Calculations on the gas-phase oxidative addition Rh(Me-amd)(CO) + SiH2Cl2 → Rh(Me-amd)(SiH2Cl)Cl(CO) (Me-amd: N,N'-dimethylacetamidinate) with ωB97X-D3(BJ) yield a q(Rh) (Hirshfeld, product) of 0.33 e. With ωB97X-D3(BJ), we obtain for the gas-phase oxidative-addition reaction [Rh(acac)(CO)] + HF → [RhH(acac)F(CO)] (acac: acetylacetonate) (remark: a species has a lower, rearranged form) a q(Rh) (Hirshfeld, product) of 0.47 e. With ωB97X-D3(BJ), we obtain for the gas-phase oxidative addition Rh(MeCp) + HBr → RhH(MeCp)Br a q(Rh) (Hirshfeld, product) of 0.28 e.